zeta-Fe2N-type W2C
functional: r2SCAN
phonon energy at which the cumulative resistivity at 77 K reaches 50% of its total: 14 meV

AlB2-type MnB2, at T = 600 K
functional: r2SCAN
median MFP of heat-carrying phonons: 48 nm
median v_g of heat-carrying phonons: 4.9 km/s
median relaxation time τ of the heat carriers: 11 ps